| crystal | space group | system | functional | remark | result |
|---|---|---|---|---|---|
| Y2HfO5 | Cmcm | electrons | r2SCAN+SOC | - | thermopower S with 1e+18 carriers/cm³ at 300 K -412 uV/K; thermopower S with 1e+19 carriers/cm³ at 300 K -220 uV/K; thermopower S with 1e+20 carriers/cm³ at 300 K -72 uV/K |
| BeLiP | #129 | at 600 K | r2SCAN | - | frequency at 50% cumulative lattice thermal conductivity for 100 nm grains 152 cm^-1; frequency at 90% cumulative lattice thermal conductivity for 100 nm grains 312 cm^-1 |
| MgCu₂SiTe₄ | #121 | p-type conduction | HSE06+SOC | - | thermopower S with 1e+18 carriers/cm³ at 900 K 614 uV/K; thermopower S with 1e+19 carriers/cm³ at 900 K 417 uV/K; thermopower S with 1e+20 carriers/cm³ at 900 K 230 uV/K; thermopower S with 1e+21 carriers/cm³ at 900 K 97 uV/K |
| HfYSbO₆ | #163 | p-type conduction | HSE06+SOC | The holes are so heavy that they may hop rather than move in bands, which the calculation assumes | thermopower S with 1e+18 carriers/cm³ at 300 K 813 uV/K; thermopower S with 1e+19 carriers/cm³ at 300 K 615 uV/K; thermopower S with 1e+20 carriers/cm³ at 300 K 417 uV/K; thermopower S with 1e+21 carriers/cm³ at 300 K 222 uV/K |
| ZrC5H5Br3 | P-1 | electrons | r2SCAN+SOC | The electrons are so heavy that they may hop rather than move in bands, which the calculation assumes | maximum power factor divided by relaxation time at 300 K 3.4 ×10¹⁰ W/(m K² s); maximum power factor divided by relaxation time at 600 K 2.5 ×10¹⁰ W/(m K² s); maximum power factor divided by relaxation time at 900 K 1.9 ×10¹⁰ W/(m K² s) |
| InLaPO | #166 | - | r2SCAN | without LO-TO splitting | top zone-centre optical mode 423 cm^-1 |
| CrO | #66 | - | r2SCAN+U | - | root-mean-square displacement of Cr along one axis at 0 K 0.043 angstrom; root-mean-square displacement of O along one axis at 0 K 0.053 angstrom |
| CaB₂C₆ | #42 | - | r2SCAN | - | phonon free energy at 50 K 142 meV/atom; phonon free energy at 100 K 141 meV/atom; phonon free energy at 200 K 137 meV/atom; phonon free energy at 298 K 130 meV/atom; phonon free energy at 600 K 84 meV/atom; phonon free energy at 1000 K -19 meV/atom |